| Crystal | Symmetry | System | Functional | Remark | Result |
|---|---|---|---|---|---|
| aluminium nitride | - | scandium incorporated on the aluminum sublattice next to an aluminum vacancy (Sc_{Al}–V_{Al}), charge -1, spin 1, about Cs symmetry, nucleus: N with 4 Al at 1.89 to 1.90 Å, 2.91 Å from the atom with the most spin, mean of 2 alike | HSE06 | - | ¹⁴N A-tensor eigenvalue of smallest magnitude 0.85 MHz; ¹⁴N principal hyperfine coupling constant (middle by magnitude) 0.85 MHz; ¹⁴N hyperfine A-tensor eigenvalue with the largest absolute value 3.61 MHz; core-polarization contribution to the ¹⁴N isotropic hyperfine coupling constant -0.82 MHz |
| moly disilicide | I4/mmm | chlorine trapped by the silicon vacancy, Cl coordinated by 5 Mo and 9 Si, vacancy formation energy included, Cl from HCl releasing H2, removed Si referenced to elemental Si | r2SCAN+rVV10 on rescaled r2SCAN geometries | not checked against measurements; vacancy energies converge slowly with the cell's size in this crystal | E_sol (no ZPE) 4.52 eV; impurity solution energy after r2SCAN zero-point correction 4.52 eV |
| a-InGaZnO (In:Ga:Zn = 1:4:1) | - | O atom (bonded to 1 In, 1 Ga and 1 Zn; 2.65 Å from the defect) at an O vacancy holding two H (charge 0; as two H on metals; the missing O was bonded to 1 In, 1 Ga and 1 Zn; nearest metals Zn at 2.1 Å, Ga at 2.2 Å, In at 2.6 Å, Ga at 2.8 Å and Zn at 3.1 Å) | r²SCAN | not checked against measurements; a learned potential made the glass; with the core hole its sign may differ | initial-state contribution to the O 1s binding energy shift from the average over O atoms in the defect-free film -0.39 eV; initial-state ΔBE(O 1s) vs. the same atom without the defect -0.11 eV |
| a single Au adatom on bare CoSi2(111), ending in a Si-Co-Si trilayer | - | - | RPBE | the same calculation in r2SCAN+rVV10 missed its lab check on metal adatoms | adatom adsorption energy, E_ads = E(slab+atom) − E(slab) − E(atom) -2.914 eV |
| a-InGaZnO (In:Ga:Zn = 1:3:6) | - | Ga atom (with a share of the trapped electrons; neighbours O at 1.88, 1.88 and 1.95 Å; nearest metal Ga at 2.43 Å; 2.11 Å from the defect) at an O vacancy holding one H (charge -1; as H on metal; the missing O was bonded to 1 Ga and 3 Zn; nearest metals Zn at 1.9 Å, Zn at 2.0 Å, Ga at 2.1 Å, Zn at 2.7 Å and Ga at 2.8 Å) | r²SCAN | a learned potential made the glass; metals trap two of the electrons, and in HSE06 such forms are almost never as stable as charge +1 | s-electron gain inside the atomic sphere vs. the same atom with no defect 0.12 |
| low-density a-InGaZnO4 (ρ = 5.24 g/cm³) | - | O atom (of a hydroxyl; neighbours Ga at 1.94 Å (which has 5 O), In at 2.31 Å (6 O); H at 0.968 Å; 0.97 Å from the defect) at interstitial H (charge +1; as a hydroxyl; nearest metals Ga at 2.4 Å, Ga at 2.6 Å, In at 2.8 Å, In at 3.1 Å and Zn at 3.3 Å), convolved with a 1 eV broadening function, energies calibrated on the observed peak of ZnO | r2SCAN with half a core hole | not checked against measurements; a learned potential made the glass; includes a lasting rearrangement of the glass | O K-edge absorption intensity at the top of peak 1 of 4 (as a cross section) 1.00 Mb; O K-edge XAS peak cross-section (peak 2 of 4) 1.01 Mb; O K-edge absorption cross section at the 3rd of 4 peaks 1.11 Mb; oxygen K-edge X-ray absorption cross section at peak 4 of 4 0.49 Mb |
| elemental tantalum | Im-3m | freestanding 2.04-nm-diameter nanowire oriented along the [100] direction, periodic cell containing 60 atoms | r²SCAN | - | N_broken/N_bulk for bonds no longer than 3.44 Å in the ideal cut 14 %; undercoordinated atom fraction (as cut, before relaxation) 47 % |
| Ni2Si | Pnma | Cl migration by the interstitial mechanism, at the highest saddle for diffusion along [010], Cl next to 6 Ni and 3 Si, host Si displaced off the lattice sites | r²SCAN | - | Bader charge on Cl -0.93 e; V_Bader(Cl) 13.4 Å^3 |
| Si(100)-(2×1):F with one F on each dimer atom | - | etch step F(g) → F (on the site's own Sn), with none of the surface's bonds parted (the first reaction of F• near the Sn-Si back bond of (*Si)2SnF2; once the site has reacted with 1 F2; Sn in place of the reacting Si atom), in-plane supercell area: 1.18 nm2 | r2SCAN+rVV10 | this method missed its lab check on barriers; a barrierless path may exist; another bond may react more easily; its electronic state is in doubt; semilocal DFT tends to lower or remove radicals' barriers; the etchant has already bound at the start; the saddle covers only part of the step; the saddle may be that of another motion | Eb,rev 0.16 eV |
| clean (111)-oriented Cu2O surface | - | surface O atom (bonded to 3 Cu, and to Ga of the adsorbate; 0.4 Å below the adsorbate-free surface's top heavy atom) beside reacted GaEt3 (split into C4H10Ga (on O) and C2H5CuO (with CuO from the slab, with no bond to the surface)), 0.81 nm⁻² coverage | r2SCAN ΔSCF on r2SCAN+rVV10 geometries | its lab check passed, but had no case like this; another termination may be more stable; the surface is metastable, as it has a lower form; includes a rearrangement of the slab; other products may be lower | O 1s binding energy (referenced to the vacuum level of the adsorbate-free surface, calibrated to one measured line) 535.89 eV; O 1s chemical shift referenced to the substrate's own O 1s line 0.16 eV; O 1s XPS shift due to initial-state effects, measured from the substrate's own peak -0.10 eV; final-state (screening) contribution to the O 1s binding energy shift from the substrate line 0.26 eV |
| hydroxylated hexagonal La2O3(0001) (10.0 OH nm⁻²) | - | reaction OH* + H2S → SH* + H2O (surface group's replacement), 1.20 nm² simulation cell | RPBE//r2SCAN+rVV10 | not checked against measurements; no saddle was found; the barrier from the intact adsorbed state is unknown; the product isn't quite the equation's | overall barrier height, largest energy difference between any state and a later, higher one, counting desorption 0.02 eV |
| Al on Si's site near the interface of SiO2 on Si3N4 | - | 1.1 Å into the amorphous SiO2 from interface 2, at a site bonded to 1 N + 3 O | r²SCAN | one site in one model; shallow levels aren't counted | stable charge state q for any EF in the a-Si3N4 gap -1 e |
| Zn2SnO4 (P4122) with 6.25% of the Zn sites occupied by Sb (1.5×10²¹ cm⁻³) | - | ordered array of neutral impurities, 4 nearest-neighbor O, pure host's r2SCAN lattice, local symmetry 2, spin-orbit coupling neglected | LAK on r2SCAN geometries | not checked against measurements | conduction band edge shift ΔEc on doping (lowest split level) -1.588 eV; Bloch spectral weight of the lowest-lying level of the split CB edge 36 %; energy of the second-lowest split conduction-band-edge level in the doped crystal relative to the undoped edge 0.562 eV; fraction of conduction-band-edge spectral weight in the second lowest of the split levels 61 % |
| a 6-atom Al cluster on bare rutile TiO2(110) | - | lowest form found, unreacted with the surface | GGA-PBEsol | the same calculation in r2SCAN+rVV10 missed its lab check; a much lower form counts as reacted only by a slightly stretched bond; rests on an intact structure that is metastable against reacting with the surface; the program warned about an electronic state; depends on the slab's thickness | E_f/atom, referenced to the bulk metal -0.05 eV; average binding energy per atom of the supported cluster, free-atom reference (positive = bound) 3.86 eV |
| the reaction cyclo[C(O)CHCH2CHCHCHCHCH]* → cyclo[C(O)CCH2CHCHCHCHCH]* + H* on Rh(100) | - | - | rev-vdW-DF2 | this method missed its lab check | activation energy from the adsorbed reactant 0.99 eV |
| sapphire (aluminum(III) oxide) | - | interstitial platinum atom (Pt_{i}), net magnetization 1 μB (q = +1), 0 μB (q = 0) | HSE06 | such energies were too low in their lab check | vertical emission energy for recombination of a conduction band electron with the defect in charge state +1 2.14 eV; vertical photoionization energy for electron emission from charge state 0 6.06 eV; photon energy of vertical emission on hole capture at charge 0, if radiative 2.05 eV; E_opt (vertical), hole photoionization to the valence band from charge +1 5.98 eV |
| monoclinic ZrO2 | P21/c | La on Zr's site next to Nb on Zr's site, charge +1, spin 1/2, about C1 symmetry, nucleus: O with 2 Zr at 2.06 to 2.11 Å, 1 O at 2.10 Å and 1 La at 2.36 Å, 2.1 Å from the atom with the most spin | r2SCAN on HSE06 geometries | a lower, rearranged state exists | CQ(¹⁷O) -7.02 MHz; Voronoi spin population of the atom 0.446 electrons |
| layered hexagonal (held flat) AlN with Be on 18.8% of the cation sites and compensating vacancies on 6.25% of the N sites | - | stress-free, one quasi-random Al39Be9N45 cell | HSE06 on r2SCAN+rVV10 geometries | not checked against measurements | valence band offset relative to the wurtzite phase (anion-aligned) 0.82 eV; shift of the conduction band minimum from its wurtzite-phase value, referenced to the anions 0.10 eV |
| Si on Hf's site near the interface of monoclinic HfO2(001) on amorphous SiO2 | - | distance from interface 1 into m-HfO2: 3.9 Å, site bonded to 7 oxygen atoms | HISS | one site in one model; includes a wider rearrangement of the stack; involves a charge at which the stack's own anions bond to each other; the same calculation in HSE06 missed its lab check | effective correlation energy U for defect charge q = +1 -0.32 eV |
| ZnTe | F-43m | Al on Zn's site next to Al on Zn's site, in its lowest form at each charge | DD-r2SCAN | the pair may not be bound; not checked against measurements | (2+/0) transition level above the valence band 1.83 eV; pressure dependence of the (+2/0) level above EV, d(ET − EV)/dP -23 meV/GPa; pressure coefficient of EC − ε(+2/0) 128 meV/GPa |
| aqueous H2O2–HCl oxidation of the Si–H bond of SiH(GeH3)2–H as a molecular model of SiGe | - | one-step oxidation mechanism, with 3 additional explicit waters, etchant as a preformed complex at 1 M | LC-ωPBE-D3(BJ)/SMD//B3LYP-D4 | this method missed its lab check; the change with temperature is unreliable | lg(k/s⁻¹) per bond from Eyring theory at 80 °C and c(preassociated etchant) = 1 mol/L -12.5 |
| zircon (ZrSiO4) | - | lanthanum incorporated on the zirconium sublattice next to nitrogen incorporated on the oxygen sublattice (La_{Zr}–N_{O}), ground-state configuration in each charge state | HSE06 | the pair may not be bound; the supercell may bias an open shell's anisotropy; not checked against measurements | change in formation energy per unit tensile biaxial strain in the (001) plane for charge state -1 with the Fermi level at the valence band maximum -363 meV/%; minimum ∂E_form/∂ε over orientations, uniaxial tension along [100] with lateral relaxation, charge state -1, Fermi level at Ev -189 meV/%; strain coefficient of the formation energy (tension positive) for uniaxial loading along [100] with free lateral relaxation, most positive over orientations, charge -1, Fermi level at EV -158 meV/% |
| clean Ge(001)-(2×1) under −3.0% biaxial strain | - | neutral Bi atom on Ge's site, 1.20 nm² simulation cell | rev-vdW-DF2//r2SCAN+rVV10 | r2SCAN+rVV10 missed its lab check; includes a rearrangement of the surface | E_seg(9→1), top layer, negative = favourable -2.22 eV; E(layer 3, under a dimer row) − E(layer 9) -0.50 eV |
| HfZrO4 | Pc | Rh on Hf's site, polar orthorhombic phase, Hf and Zr in alternate (001) planes, charge +1, spin 1, about C1 symmetry, nucleus: O with 1 Rh at 1.95 Å, 1 Hf at 2.07 Å and 1 Zr at 2.22 Å, 1.95 Å from the atom with the most spin | HSE06 | - | ¹⁷O HFC principal value Aii (lowest in magnitude) 0.09 MHz; intermediate-magnitude principal value of the ¹⁷O hyperfine tensor 2.43 MHz; ¹⁷O A-tensor eigenvalue of largest magnitude -15.9 MHz; core correction A1c to the ¹⁷O Fermi-contact hyperfine coupling 3.07 MHz |
| cleavage of the Si–C bond in SiF3-CH3, a molecular model of low-k organosilicate glass, by aqueous HF | - | 3 additional explicit water molecules, 1 M etchant, associative mechanism | ωB97M-V/SMD//B3LYP-D4 | this method missed its lab check | G(product complex) − G(separated reactants) at 25 °C -75.7 kJ/mol |
| Ga-Zn-O in the amorphous phase (Ga:Zn at. ratio 1:1) | - | O atom (bonded to 3 Ga; 3.82 Å from the defect) at interstitial H (charge +1; as a hydroxyl; nearest metals Zn at 2.2 Å, Ga at 2.3 Å, Zn at 2.4 Å, Zn at 2.6 Å and Ga at 2.6 Å) | r²SCAN | such values missed their lab check; a learned potential made the glass | ¹⁷O quadrupole coupling C_Q (eQV_zz/h) 5.90 MHz; η (EFG) 0.42 |
| gallium monoarsenide | - | palladium incorporated on the gallium sublattice (Pd_{Ga}), charge -1, spin 1, about C3v symmetry, nucleus: As with 4 Ga at 2.44 to 2.45 Å, 6.25 Å from the atom with the most spin, mean of 3 alike | HSE06 | the ground state is unsure; sensitive to the k-mesh; rough, as it's sensitive to the k-mesh | ⁷⁵As NQCC -8.48 MHz; quadrupole asymmetry parameter 0.84 |
| Br (one atom) on suspended graphene with a 21.8° tilt boundary of pentagons and heptagons | - | - | rev-vdW-DF2 on r2SCAN+rVV10 geometries | barely checked against measurements; a lower site may be missing | adsorption energy at the most favorable site (isolated-atom reference, positive if exothermic) 0.90 eV; adsorption energy referenced to ½ Br2, at the deepest site 0.33 eV; energy of the most stable site referenced to the pristine-sheet adatom -0.04 eV |
| the aqueous equilibrium [Pb(C3H4N2)(H2O)3]²⁺ + C3H4N2 ⇌ [Pb(C3H4N2)2(H2O)2]²⁺ + H2O | - | ligand, in any protonation state: imidazole | LC-ωPBE-D3(BJ)/SMD//B3LYP-D4 with no outer waters | the same calculation in ωB97M-V/SMD missed its lab check; the method's mean absolute error on like measurements is 10.4 log units | log stability constant (log₁₀ K) at 25 °C 2.3 |
| a-InGaZnO (In:Ga:Zn = 3:1:2) | - | O atom (bonded to 2 In and 2 Zn; 3.76 Å from the defect) at an O vacancy with one H 4.4 Å away (charge -1; as H on metal; the missing O was bonded to 3 In; the metals nearest to the vacant site are In at 1.5 Å, In at 2.2 Å, Ga at 2.5 Å, In at 2.7 Å and In at 3.5 Å) | HSE06 on r2SCAN geometries | such values missed their lab check; a learned potential made the glass; it may ionize in a larger cell; metals trap two of the electrons, and in HSE06 such forms are almost never as stable as charge +1; includes a lasting rearrangement of the glass | ¹⁷O quadrupole coupling C_Q (eQV_zz/h) -2.65 MHz |
| atomic layer deposition (thermal) of cobalt on Co(0001) from Co(tmeda)Cl2 and then O2 | - | doses: 10 Pa for 2 s then 100 Pa for 10 s, with 5 s purges, tmeda: tetramethylethylenediamine | a mean-field microkinetic model on optB88-vdW//rev-vdW-DF2 (worse than guessing on published processes) | this model missed its lab check; the model has no sink for the precursor's carbon, so any that stays limits growth; no growth of Co, with solid C favoured; that may be false, as this functional puts deposition too far uphill | net GPC (Co, 100 °C) 0.00 atoms/nm²; net GPC (Co, 200 °C) 0.00 atoms/nm² |
| Ge(001) surface with a 2×1 surface unit cell and H termination | - | reaction Si3H8(g) + H* → Si2H5* + SiH4(g) (exchange with a surface group; the molecule's Si atom gives one of its own H atoms to the leaving group, and takes the surface's) at a surface Ge atom, 2.56 nm² simulation cell | RPBE//r2SCAN+rVV10 | not checked against measurements | energy barrier measured from the adsorbed state 1.52 eV; relative energy of the transition state (zero = separated reactants) 1.94 eV; reverse barrier height with respect to the products in their adsorbed state 1.86 eV; overall barrier height, largest energy difference between any state and a later, higher one, counting desorption 1.94 eV |